Simulation summary

We ran r²SCAN on Ba₂Ni₃ [P-3m1, #164] (remark: the magnetic order is undecided) and found that its magnetization M is 0.09 μB/atom.

We ran HSE06 on Mn₂O(PO₄) [C2/c, #15] and found that its magnetization M is 0.12 μB/atom.

We ran r²SCAN on BaHf₅Sn₃ [Pbcm, #57] (remark: the magnetic order is undecided) and found that its magnetization M is 0.02 μB/atom.

We ran r²SCAN on ZnInHfN₃ [Pm, #6] (remark: the magnetic order is undecided) and found that its magnetization M is 0.01 μB/atom.

When WAl₂As₄ [Pmn2₁, #31] is calculated with r2SCAN+rVV10, the magnetization M is 0.00 μB/atom.

We ran r2SCAN+rVV10 on Ba₂GeO₃ [P2₁/c, #14] and found that its magnetization M is 0.00 μB/atom.

When Ru2TeO6 [P42/mnm] is calculated with HSE06, the magnetization M is 0.00 μB/atom.

We ran r²SCAN on VWNi₂ [Pm, #6] (remark: the magnetic order is undecided) and found that its magnetization M is 0.00 μB/atom.

We ran r2SCAN+U on MgVO₂ [C2/m, #12] and found that its magnetization M is 0.00 μB/atom.

When Pd₂AuGaO₅ [P-1, #2] is calculated with r²SCAN, the magnetization M is 0.00 μB/atom.

We ran r2SCAN+rVV10 on Al2ZrS5 [I-4] and found that its magnetization M is 0.00 μB/atom.

We ran r²SCAN on MgPdCu [I4/mmm, #139] and found that its magnetization M is 0.00 μB/atom.

We ran r²SCAN on KTi(CN₂)₂ [R-3m, #166] (remark: the magnetic order is undecided) and found that its magnetization M is 0.12 μB/atom.

When AgGaI₄ [I-4, #82] is calculated with r²SCAN, the magnetization M is 0.00 μB/atom.

When SrBeI₄ [I4₁/a, #88] is calculated with r²SCAN, the magnetization M is 0.00 μB/atom.

We ran r²SCAN on NbMoO₂ [R-3m, #166] and found that its magnetization M is 0.00 μB/atom.

We ran r²SCAN on MgVBe2 [P3m1] and found that its magnetization M is 0.29 μB/atom.

We ran r2SCAN+rVV10 on Ge₂Si₃Se₅ [C2/m, #12] and found that its magnetization M is 0.00 μB/atom.

When HfFeP [P-62m] is calculated with r²SCAN, the magnetization M is 0.00 μB/atom.

We ran r²SCAN on VMn₅C₂ [P2₁/m, #11] and found that its magnetization M is 0.00 μB/atom.

We ran r2SCAN+U on InGaV2O6 [Cm] and found that its magnetization M is 0.20 μB/atom.

When Sn2Sb2Se5 [P-3m1] is calculated with optB86b-vdW, the magnetization M is 0.00 μB/atom.

We ran r2SCAN+U on TiV₂O₄ [Fmm2, #42] and found that its magnetization M is 0.00 μB/atom.

When Y₂Co₂Se₅ [Cm, #8] is calculated with r2SCAN+rVV10, the magnetization M is 0.00 μB/atom.

We ran r²SCAN on cubic Laves phase MgCu₂ and found that its magnetization M is 0.00 μB/atom.

When KYMo2O8 [Pbcn] is calculated with r2SCAN+rVV10, the magnetization M is 0.00 μB/atom.

When Ag₂Cu₃O₄ [C2/m, #12] is calculated with r2SCAN+U, the magnetization M is 0.00 μB/atom.

When Fe₆CoRu₂Rh₂Ga [P2/m, #10] is calculated with r²SCAN, the magnetization M is 1.96 μB/atom.

When GeTaWS₇ [P1, #1] is calculated with r2SCAN+rVV10, the magnetization M is 0.00 μB/atom.

When Mn2Zn2C [P-3m1] is calculated with r²SCAN, the magnetization M is 1.03 μB/atom.

When Fe₄GeSi [P3m1, #156] is calculated with r²SCAN, the magnetization M is 1.47 μB/atom.

We ran r2SCAN+U+rVV10 on FeZrF₇ [P4/mbm, #127] and found that its magnetization M is 0.00 μB/atom.